Simulation summary

Crystal; Space group; Functional; Result
rhombohedral Al2Ga3N3Sb2; R3m, rhombohedral; DFT (PBEsol); E_form -0.3 eV per atom
tetragonal In4NP2Sb; P-4m2, tetragonal; PET-OMAD-S (machine-learned potential); volume per atom 24 Å^3/atom